Q: What does HSE06 hybrid DFT give for Ta5Nb3AlGaGe2 [P1]?
A: The electronic density of states near the Fermi level (within about 0.4 eV) is 0.468 states/eV per atom and the ΔH_mix relative to Ta8AlGaGe2 (P422) and Nb8AlGaGe2 (P422) is -3.079 meV atom⁻¹.

Task: estimate the HSE03 result for Cs2ZnCl2F3 [Cmmm].
Answer: electronic density of states near the Fermi level (within about 0.4 eV) 0.331 states/eV per atom and highest phonon frequency at q = 0 for the cell used in the calculation 480.4 cm-1

Q: What does r2SCAN+SOC give for L12 Pt3In [Pm-3m]?
A: The electronic density of states near the Fermi level (within about 0.4 eV) is 0.656 states/eV per atom.

Q: What does r2SCAN+rVV10 give for Ba3SrCu2O4Se2 [I4mm]?
A: The electronic density of states near the Fermi level (within about 0.4 eV) is 0.340 states/eV per atom and the ΔH_mix relative to Ba2CuO2Se (P4/mmm) and Sr2CuO2Se (P4/mmm) is 5.825 meV atom⁻¹.

Task: estimate the rVV10 result for Ti4Se5Te3 [P3m1].
Answer: electronic density of states near the Fermi level (within about 0.4 eV) 0.692 states/eV per atom

Task: estimate the DFT-LDA result for Ga [R-3m] (at 3 gigapascals).
Answer: electronic density of states near the Fermi level (within about 0.4 eV) 0.250 states/eV per atom

Task: estimate the r2SCAN meta-GGA result for Y5Pb2O12 [C2/m] (on the lattice of Y5Ge2O12).
Answer: electronic density of states near the Fermi level (within about 0.4 eV) 0.689 states/eV per atom

Q: What does vdW-DF3-opt2 give for TaNbW8Mo2 [Cm]?
A: The electronic density of states near the Fermi level (within about 0.4 eV) is 0.454 states/eV per atom.